DFT results

- bare Ru(0001), inhibitor layer of 1,2-ethanedithiol (bound by ethanedithiol → C2H5S2* + ½ H2), 1.57 nm² cell, 0.6 molecules per nm²: r2SCAN+rVV10 mean length of the S-Ru bonds to the surface 2.32 Å, mean Bader charge of a molecule's largest adsorbed fragment -0.33 e, change in the cell's dipole moment from the uninhibited surface (positive if its positive end points outward) 0.85 e Å
- Zn(C2H5)(acac) surface species on the (111) facet of Ir, acac: acetylacetonate: optB88-vdW//rev-vdW-DF2 (remark: the same calculation in rev-vdW-DF2 missed its lab check on binding energies) harmonic free energy of adsorption at 10 Pa (200 °C) -0.91 eV, harmonic free energy of adsorption at 10 Pa (300 °C) -0.57 eV, harmonic free energy of adsorption at 10 Pa (400 °C) -0.23 eV
- the reaction Al(N(CH3)2)2* + NiCl2* → Al(N(CH3)2)2Cl* + NiCl* on Al/Ni-terminated NiAl(110): RPBE//rev-vdW-DF2 (remark: a lower minimum lies just before the saddle; the top lies below the separated reactants or products) activation barrier from the separately adsorbed reactants -0.16 eV
- bare Cu(111), reaction C5H4N* + H2O → pyridine + OH* at a full inhibitor layer of pyridine (bound by pyridine → C5H4N* + ½ H2; 4.7 per nm²), 1.48 nm² cell, gas at 10 Pa: transition-state theory on r2SCAN+rVV10 (remark: this method missed its lab check on layers' densities and losses; a higher saddle may lie on the way) Arrhenius activation energy of the reaction from the adsorbed state (250 °C) 0.90 eV, log10 of the prefactor of the reaction from the adsorbed state in s⁻¹ (250 °C) 11.2, log10 of the rate constant of the reaction from the adsorbed state in s⁻¹ (250 °C) 2.5, log10 of the reverse rate constant in s⁻¹ (250 °C) 2.2, log10 of the reaction probability per collision (250 °C) -9.9
- isolated Pt atom on substrate-free 1H-MoSe2 single layer with two side-by-side through-thickness Se divacancies, TS for passing through the sheet: r2SCAN+rVV10 distance from the sheet's mid-plane 0.47 Å, Bader charge of Pt -0.51 e, Hirshfeld moment of Pt 0.00 μB, net spin moment 0 μB, shortest Pt-Mo distance 2.31 Å, shortest Pt-Se distance 2.62 Å
- model Ru native oxide: disordered RuO2 overlayer on Ru(0001), 3.8 OH per nm², reaction O-H* + SiMe2(NMe2)2 → O-SiMe2(NMe2)* + HNMe2 (SiMe2(NMe2)2 = bis(dimethylamino)dimethylsilane), 1.57 nm² supercell, gas pressure 10 Pa: transition-state theory on rev-vdW-DF2//r2SCAN+rVV10 (remark: this method missed its lab check on sticking probabilities; a higher saddle may lie on the way; its electronic state is in doubt; one patch of a glass that a learned potential made; with estimated vibrations) log10 of the reverse rate constant in s⁻¹ (250 °C) 11.9, log10 of the reaction probability per collision (250 °C) -1.1
- diamond cubic Si, substitutional sulfur atom complexed with a monovacancy, net magnetization 0 μB (q = 0), 1 μB (q = -1): DD-r2SCAN (remark: the spin is unsure; a lower electronic state was found; such values missed their lab check) relaxation energy (charge 0, from the geometry of charge -1) 0.22 eV, Huang Rhys factor (charge 0, from the geometry of charge -1) 14, effective phonon energy (charge 0, along the 0/-1 configuration coordinate) 16 meV, relaxation energy (charge -1, from the geometry of charge 0) 0.17 eV, Huang Rhys factor (charge -1, from the geometry of charge 0) 14, effective phonon energy (charge -1, along the 0/-1 configuration coordinate) 12 meV
- In2S3 (monolayer, structure type α-In2Se3), +2% in-plane biaxial strain, relaxed starting from a polar phase, metal coordination number 4 in the lower sublayer and 6 in the upper: LDA (remark: not checked against measurements) valence band maximum relative to the vacuum above -7.254 eV, conduction band minimum relative to the vacuum above -6.204 eV